DFT results

Compound, Symmetry, Theory, Result
In2Rh3Y, "P-3m1, trigonal", r2SCAN meta-GGA, "r2SCAN resistivity of a square wire of width 8 nm at 300 K, including any spin-orbit correction 40.9 μΩ-cm; Drude relaxation time at 300 K (r2SCAN, with any spin-orbit correction) 32.9 fs; electrical resistivity due to phonon scattering at 77 K in the Ziman approximation, using r2SCAN with any correction for spin-orbit interaction 3.10 μΩ-cm; plasma energy ħω_p calculated with r2SCAN, including any SOC shift 2.90 eV; phonon-limited temperature coefficient of resistivity α (300 K) 0.354 % per K; resistivity along the most resistive direction divided by that along the least resistive (r²SCAN, any spin-orbit correction included) 2.29"
RhMo5V6, "Immm, orthorhombic", r2SCAN meta-GGA, "r2SCAN resistivity of a square wire of width 8 nm at 300 K, including any spin-orbit correction 20.0 μΩ-cm; Drude relaxation time at 300 K (r2SCAN, with any spin-orbit correction) 14.9 fs; electrical resistivity due to phonon scattering at 77 K in the Ziman approximation, using r2SCAN with any correction for spin-orbit interaction 1.00 μΩ-cm; plasma energy ħω_p calculated with r2SCAN, including any SOC shift 5.53 eV; temperature coefficient of the phonon-limited resistivity at 300 K (r2SCAN, with any spin-orbit correction) 0.394 % per K; maximum-to-minimum directional resistivity ratio 1.19"
L12 Rh3V, -, r2SCAN meta-GGA, "r2SCAN resistivity of a square wire of width 8 nm at 300 K, including any spin-orbit correction 23.4 μΩ-cm; Drude relaxation time at 300 K (r2SCAN, with any spin-orbit correction) 14.6 fs; ρph(77 K) from Ziman's resistivity formula 1.32 μΩ-cm; plasma energy ħω_p calculated with r2SCAN, including any SOC shift 5.66 eV; temperature coefficient of the phonon-limited resistivity at 300 K (r2SCAN, with any spin-orbit correction) 0.372 % per K; resistivity along the most resistive direction divided by that along the least resistive (r²SCAN, any spin-orbit correction included) 1.00"
rock-salt TiN, Fm-3m, r2SCAN meta-GGA, "r2SCAN resistivity of a square wire of width 8 nm at 300 K, including any spin-orbit correction 21.1 μΩ-cm; Drude relaxation time at 300 K (r2SCAN, with any spin-orbit correction) 4.8 fs; electrical resistivity due to phonon scattering at 77 K in the Ziman approximation, using r2SCAN with any correction for spin-orbit interaction 1.19 μΩ-cm; plasma energy ħω_p calculated with r2SCAN, including any SOC shift 7.86 eV; temperature coefficient of the phonon-limited resistivity at 300 K (r2SCAN, with any spin-orbit correction) 0.435 % per K; maximum-to-minimum directional resistivity ratio 1.00"
Ti3SiO, "Cmcm, orthorhombic", r2SCAN meta-GGA, "r2SCAN resistivity of a square wire of width 8 nm at 300 K, including any spin-orbit correction 35.8 μΩ-cm; Drude relaxation time at 300 K (r2SCAN, with any spin-orbit correction) 17.3 fs; electrical resistivity due to phonon scattering at 77 K in the Ziman approximation, using r2SCAN with any correction for spin-orbit interaction 2.30 μΩ-cm; plasma energy ħω_p calculated with r2SCAN, including any SOC shift 3.07 eV; temperature coefficient of the phonon-limited resistivity at 300 K (r2SCAN, with any spin-orbit correction) 0.425 % per K; resistivity along the most resistive direction divided by that along the least resistive (r²SCAN, any spin-orbit correction included) 2.64"
Nb5TiC5, "C2/m, monoclinic", r2SCAN meta-GGA, "r2SCAN resistivity of a square wire of width 8 nm at 300 K, including any spin-orbit correction 50.5 μΩ-cm; Drude relaxation time at 300 K (r2SCAN, with any spin-orbit correction) 9.7 fs; electrical resistivity due to phonon scattering at 77 K in the Ziman approximation, using r2SCAN with any correction for spin-orbit interaction 3.53 μΩ-cm; plasma energy ħω_p calculated with r2SCAN, including any SOC shift 3.61 eV; temperature coefficient of the phonon-limited resistivity at 300 K (r2SCAN, with any spin-orbit correction) 0.442 % per K; resistivity along the most resistive direction divided by that along the least resistive (r²SCAN, any spin-orbit correction included) 1.48"
La3B2N4, "Immm, orthorhombic", r2SCAN meta-GGA, "r2SCAN resistivity of a square wire of width 8 nm at 300 K, including any spin-orbit correction 64.8 μΩ-cm; Drude relaxation time at 300 K (r2SCAN, with any spin-orbit correction) 25.5 fs; electrical resistivity due to phonon scattering at 77 K in the Ziman approximation, using r2SCAN with any correction for spin-orbit interaction 3.51 μΩ-cm; plasma energy ħω_p calculated with r2SCAN, including any SOC shift 2.46 eV; phonon-limited temperature coefficient of resistivity α (300 K) 0.432 % per K; resistivity along the most resistive direction divided by that along the least resistive (r²SCAN, any spin-orbit correction included) 3.26"
Sc5SiSe4, I4/m, r2SCAN meta-GGA, "r2SCAN resistivity of a square wire of width 8 nm at 300 K, including any spin-orbit correction 30.6 μΩ-cm; Drude relaxation time at 300 K (r2SCAN, with any spin-orbit correction) 10.6 fs; electrical resistivity due to phonon scattering at 77 K in the Ziman approximation, using r2SCAN with any correction for spin-orbit interaction 3.62 μΩ-cm; plasma energy ħω_p calculated with r2SCAN, including any SOC shift 4.08 eV; temperature coefficient of the phonon-limited resistivity at 300 K (r2SCAN, with any spin-orbit correction) 0.374 % per K; resistivity along the most resistive direction divided by that along the least resistive (r²SCAN, any spin-orbit correction included) 1.60"
Ni4ScP2, "P4_2/mnm, tetragonal", r2SCAN meta-GGA, "r2SCAN resistivity of a square wire of width 8 nm at 300 K, including any spin-orbit correction 44.3 μΩ-cm; Drude relaxation time at 300 K (r2SCAN, with any spin-orbit correction) 14.5 fs; electrical resistivity due to phonon scattering at 77 K in the Ziman approximation, using r2SCAN with any correction for spin-orbit interaction 5.06 μΩ-cm; plasma energy ħω_p calculated with r2SCAN, including any SOC shift 2.75 eV; temperature coefficient of the phonon-limited resistivity at 300 K (r2SCAN, with any spin-orbit correction) 0.387 % per K; maximum-to-minimum directional resistivity ratio 1.64"
La2MgAl3, R-3m, r2SCAN meta-GGA, "r2SCAN resistivity of a square wire of width 8 nm at 300 K, including any spin-orbit correction 49.1 μΩ-cm; Drude relaxation time at 300 K (r2SCAN, with any spin-orbit correction) 9.3 fs; electrical resistivity due to phonon scattering at 77 K in the Ziman approximation, using r2SCAN with any correction for spin-orbit interaction 5.91 μΩ-cm; plasma energy ħω_p calculated with r2SCAN, including any SOC shift 3.92 eV; temperature coefficient of the phonon-limited resistivity at 300 K (r2SCAN, with any spin-orbit correction) 0.358 % per K; resistivity along the most resistive direction divided by that along the least resistive (r²SCAN, any spin-orbit correction included) 1.75"
GaV2TiC2, "P6_3/mmc, hexagonal", r2SCAN meta-GGA, "r2SCAN resistivity of a square wire of width 8 nm at 300 K, including any spin-orbit correction 28.8 μΩ-cm; Drude relaxation time at 300 K (r2SCAN, with any spin-orbit correction) 19.0 fs; ρph(77 K) from Ziman's resistivity formula 1.44 μΩ-cm; plasma energy ħω_p calculated with r2SCAN, including any SOC shift 3.35 eV; temperature coefficient of the phonon-limited resistivity at 300 K (r2SCAN, with any spin-orbit correction) 0.495 % per K; resistivity along the most resistive direction divided by that along the least resistive (r²SCAN, any spin-orbit correction included) 4.19"
Zn3Ni2Sc3, "P-62m, hexagonal", r2SCAN meta-GGA, "r2SCAN resistivity of a square wire of width 8 nm at 300 K, including any spin-orbit correction 36.5 μΩ-cm; Drude relaxation time at 300 K (r2SCAN, with any spin-orbit correction) 7.2 fs; electrical resistivity due to phonon scattering at 77 K in the Ziman approximation, using r2SCAN with any correction for spin-orbit interaction 8.03 μΩ-cm; plasma energy ħω_p calculated with r2SCAN, including any SOC shift 3.76 eV; temperature coefficient of the phonon-limited resistivity at 300 K (r2SCAN, with any spin-orbit correction) 0.359 % per K; resistivity along the most resistive direction divided by that along the least resistive (r²SCAN, any spin-orbit correction included) 2.09"